Computed values

Task: estimate the r2SCAN result for a neutral missing oxygen atom in Al4NiO8Zn [F-43m].
Answer: change of the net moment by a vacancy 0.00 μB

Q: What does HSE06 with spin-orbit coupling where it matters, averaged at 300 K, over all directions give for LaNdSe3 [Pnma] (remark: without spin-orbit coupling)?
A: The mean hole mass in HSE06 is 0.71 mₑ.

Q: What does band alignment (HSE06, as a correction to r²SCAN+rVV10) give for a (001)-oriented monoclinic HO2Tb surface (atoms: as cut, against: GaAs) (remark: 4f levels left out)?
A: The barrier for electrons from GaAs by HSE06 is 0.78 eV, the barrier for holes from GaAs by HSE06 is 3.34 eV and the limiting barrier from GaAs by HSE06 is 0.78 eV.

Q: What does HSE06, as a correction to r²SCAN+rVV10 give for a (011)-oriented O6Pb3W surface [P2_1/c]?
A: The ionisation energy by HSE06 is 6.07 eV and the electron affinity by HSE06 at the most stable face is 2.82 eV.

Task: estimate the r²SCAN+rVV10 result for α-BaF6Zr.
Answer: net moment 0.00 μB per atom

Task: estimate the r2SCAN result for the (101) surface of LiNi4O5 [C2/m].
Answer: surface energy 0.97 J/m²

Task: estimate the r²SCAN+rVV10 result for Ga2SSe2 [Imm2].
Answer: computed band gap 1.81 eV

Task: estimate the r2SCAN result for a (001)-oriented HfNTi3 surface [C2/m].
Answer: work function 4.58 eV

Q: What does r2SCAN give for Nb8Rh [R-3]?
A: The mean surface energy of the equilibrium shape is 2.42 J/m², the share of the equilibrium shape on its main form of face is 31.3 %, the flatness of the equilibrium shape is 1, the elongation of the equilibrium shape is 1.01, the sphericity of the equilibrium shape is 0.96 and the formation energy of a 5 nm particle is 0.197 eV per atom.

Q: What does LDA give for Pd6ScSi4 [P-6m2]?
A: The net moment is 0.00 μB per atom.

Q: What does r2SCAN give for a (010)-oriented CrN32Ta15Zn8 surface [P1] (remark: may be polar)?
A: The surface energy is 1.56 J/m².

Task: estimate the r2SCAN result for the (20-1) surface of Zr3NiGa3 [C2/m] (no spin).
Answer: work function 3.48 eV

Q: What does r2SCAN give for S2SnTi [R-3m]?
A: The bulk modulus is 64 GPa.

Task: estimate the r2SCAN result for NbW7 [Im-3m].
Answer: volume 16.1 Å³ per atom

Q: What does r2SCAN give for a (310)-oriented Ge4Ir4Na3 surface [I-43m]?
A: The surface energy is 1.20 J/m².

Task: estimate the evGW0 result for antifluorite Rb2S [Fm-3m].
Answer: computed band gap 4.15 eV

Task: estimate the r²SCAN+rVV10 result for P16Sb16Sn16TcZn15 [P1].
Answer: net moment 0.00 μB per atom

Task: estimate the r2SCAN result for the (110) surface of Tb3AlC [Pm-3m].
Answer: work function 2.32 eV

Task: estimate the r²SCAN+rVV10 result for Hg2Te3Zn [Imm2].
Answer: density 7.27 g/cm³, energy above competing phases 6 meV/atom and cohesive energy 2.06 eV/atom

Q: What does r2SCAN give for B3LaNiO7 [Cmme]?
A: The largest atomic moment is 1.63 μB, the magnetisation is 0.00 T and the lead of parallel spins over the best other order is -8 meV per magnetic atom.

Q: What does r2SCAN give for α-S3Sm2 [Pnma] (remark: 4f moments left out)?
A: The net moment is 0.00 μB per atom.

Task: estimate the r²SCAN+rVV10 result for a (11-20)-oriented CdInSbTe surface [R3m].
Answer: surface energy 0.46 J/m²

Task: estimate the r2SCAN result for CaCu6O8 [Fm-3m] (remark: the magnetic order is undecided).
Answer: net moment 0.13 μB per atom

Task: estimate the r²SCAN+rVV10 result for a (211)-oriented Pd2Se surface [Pnma].
Answer: work function 5.14 eV